Calculated properties

Q: What does rev-vdW-DF2 give for the band of the O-H stretch of OH bonded to Hf (the 3rd highest in wavenumber of 3 such; one mode per cell) at the reacting site before the step Hf-O-H* + TiCl4 → Hf-O-TiCl3* + HCl (earlier: HfCl4 binds at O-H and loses Cl as HCl, then H2O replaces the grafted group's Cl with OH, releasing HCl (three times)) on α-cristobalite SiO2(101) with 4.9 single silanols per nm² (1.6 nm² cell) (remark: not checked against measurements)?
A: The out-of-plane IR intensity per cell is 18 km/mol.